Simulation summary

At the r2SCAN shifted to the HSE06 gap level, ordered Hf₀.₇₅Zr₀.₂₅O₂ (P1) shows an index of refraction for c-polarized light (589 nm) of 2.12, a refractive index at 589 nm nearly normal to the ac plane of 2.13 and a refractive index n at 3° from [100] (λ = 589 nm) of 2.17. At the r2SCAN shifted to the HSE06 gap level, KNpO₈V₂ (C2/m) shows a refractive index at 589 nm at 46° to the c axis of 1.92, a nb(589 nm) of 1.95 and a refractive index n at 43° from [100] (λ = 589 nm) of 1.96. According to r2SCAN+rVV10 shifted to the HSE06 gap, ClHgO₄Re (C2/m) has a nb(589 nm) of 1.95, a refractive index n at 17° from [100] (λ = 589 nm) of 1.98 and a refractive index at 589 nm at 46° to the c axis of 2.11. At the r2SCAN+rVV10 shifted to the HSE06 gap level, F₂ISnTl (P2₁/m) shows a nb(589 nm) of 2.22, a refractive index at 589 nm at 42° to the c axis of 2.30 and a refractive index n at 30° from [100] (λ = 589 nm) of 2.47. According to r2SCAN shifted to the HSE06 gap + spin-orbit coupling, PbS (P63mc) has an ordinary index no at 589 nm (E ⊥ c) of 4.08 and an index of refraction for c-polarized light (589 nm) of 4.70. In experiments on PbS (Fm-3m), the refractive index is 3.91 (average index, visible light) and the refractive index is 4.3 (at 632 nm, 298 K). According to r2SCAN+U shifted to the HSE06 gap, CrH₂O₁₀P₃ (P2₁/c) has a refractive index at 589 nm at 21° to the c axis of 1.60, a nb(589 nm) of 1.63 and a refractive index n at 44° from [100] (λ = 589 nm) of 1.64. According to r2SCAN+rVV10 shifted to the HSE06 gap, HfI₂S₂ (C2/m) has a RI at 589 nm (close to the ab-plane normal) of 2.42, a refractive index n at 7° from [100] (λ = 589 nm) of 2.57 and a nb(589 nm) of 2.62. According to r2SCAN+rVV10 shifted to the HSE06 gap, Sn4TeS3 (Pm) has a refractive index at 589 nm at 3° to the c axis of 4.79, a nb(589 nm) of 5.23 and a refractive index at 589 nm nearly parallel to a* of 5.83. At the r2SCAN+rVV10 shifted to the HSE06 gap level, HoPuRb₂Te₄ (P2/m) shows a RI at 589 nm (close to the ab-plane normal) of 2.41, a refractive index n at 4° from [100] (λ = 589 nm) of 2.73 and a nb(589 nm) of 2.76. At the r2SCAN shifted to the HSE06 gap level, CaZnOS (Pnma) shows a real part of the refractive index for E ∥ a at 589 nm of 2.07, a nb(589 nm) of 2.19 and an index of refraction for c-polarized light (589 nm) of 2.09. At the r2SCAN+rVV10 shifted to the HSE06 gap level, Ba₂NaTe₄Y (P2/m) shows a refractive index at 589 nm at 39° to the c axis of 2.78, a nb(589 nm) of 2.83 and a refractive index n at 20° from [100] (λ = 589 nm) of 2.97. According to r2SCAN+U shifted to the HSE06 gap, FeO₂₄P₆Ti₅ (P1) has a refractive index at 589 nm at 33° to the c axis of 1.17, a n (λ = 589 nm, E at 54° to b) of 1.78 and a refractive index n at 58° from [100] (λ = 589 nm) of 1.80.